Computed values

an isolated pair of neutral Mo and Xe atoms, lowest electronic state found, head-on collision, by centre-of-mass energy
functional: scalar-relativistic r²SCAN
remark: not checked against measurements
distance of closest approach at 1000 eV: 0.713 angstrom
distance of closest approach at 3000 eV: 0.511 angstrom